Computed values

cubic HfIr3 intermetallic (space group Pm-3m), strained +1.5% in shear between [001] and [110]
functional: LDA
theoretical band gap: 0.0 eV

rhombohedral tantalum vanadium germanide (Ta2V3Ge) (space group R-3m)
functional: WC
theoretical band gap: 0.0 eV

rhombohedral Ba2AgCu intermetallic (space group R3m)
functional: HISS
theoretical band gap: 0.0 eV

monoclinic InYGe2O7 (space group C2), (001) biaxial strain, ε = +2%
functional: r2SCAN
theoretical band gap: 3.5 eV

rhombohedral Pt2Cu3 intermetallic (space group R-3m), (0001) biaxial strain, ε_∥ = +2.4%, ε_⊥ = 0
functional: r2SCAN
theoretical band gap: 0.0 eV

orthorhombic Zn3PbSeTe3 (space group Pmm2), cell parameters taken from PbCd3SeTe3
functional: r2SCAN
theoretical band gap: 1.1 eV

tetragonal beryllium copper chloride (BeCu2Cl4) (space group I-42m), at 4 gigapascals
functional: HSE03
theoretical band gap: 3.9 eV

Ti2Zr3WC3 (space group P3m1), on the lattice of Ti2Ta3WC3
functional: r2SCAN
theoretical band gap: 0.0 eV